First-principles data

With WC, we obtain for RuCoPdNiSi8 [Cm] (remark: doubtful: it includes the strain energy of another functional's geometry) an energy of mixing from RuCo2NiSi8 and RuPd2NiSi8 in the Cm structure of 2.446 meV/atom.